Computed values

Formula, Space group, Theory, Shortest interatomic distance d_min [Å]
monoclinic Hf1 N2 Zr1, "C2/m, monoclinic", r2SCAN, 2.250